Calculated properties

HSE06 run on monoclinic HgSnSrO₂Cl₂ [Cm] finished: calculated band gap = 3.33 eV